{"formula": "tetragonal Al4Ba2Ga3InLa2", "sg": "#107", "xc": "DFT (PBEsol)", "lowest Γ-point phonon frequency excluding acoustic modes (imaginary reported as negative) [cm⁻¹]": 59.46}